Calculated properties

Within TM, RuFeNa2S6 (R-3) (remark: doubtful: it includes the strain energy of another functional's geometry) is found to have a ΔH_f of -0.3 eV per atom.